First-principles data

We ran r2SCAN+rVV10 on Pb2PtBr8 (space group C2/m) and found that its electron effective mass along b is 0.57 m0 and its effective mass of electrons along the crystallographic c axis is 1.8 m0.